Calculations on an O atom (bonded to 1 In, 1 Ga and 1 Zn; 3.04 Å from the defect) at interstitial H (charge +1; as a hydroxyl; nearest metals Zn at 2.6 Å, In at 2.7 Å, In at 2.7 Å, In at 2.9 Å and Zn at 2.9 Å) in amorphous In-Ga-Zn oxide (In:Ga:Zn = 5:1:6) with LAK on r2SCAN geometries (remark: such values missed their lab check; a learned potential made the glass) yield an oxygen-17 quadrupolar coupling C_Q of 4.47 MHz. With r2SCAN meta-GGA, we obtain for an O atom (bonded to 3 In; 3.38 Å from the defect) at an O vacancy (charge 0; the missing O was bonded to 4 In; nearest metals In at 1.6 Å, In at 1.8 Å, In at 2.4 Å, In at 2.5 Å and In at 3.7 Å) in amorphous In2O3 (remark: such values missed their lab check; a learned potential made the glass) an oxygen-17 quadrupolar coupling C_Q of 4.94 MHz and an electric field gradient asymmetry parameter of 0.15.